Computed values

We ran one-shot HSE06 on r²SCAN+rVV10 orbitals and geometries on a freestanding anatase-phase (I41/amd) TiO₂ nanosheet with (101) faces and 6 cation layers (2×1 cell, bare, Ta–N codoped (1 Ta for Ti, 1 N for O) per 39 Å² cell, dopants in the middle layers) (remark: not checked against measurements) and found that its solution energy (taking up monoclinic TaON and giving off rutile TiO2) is 0.495 eV per Ta.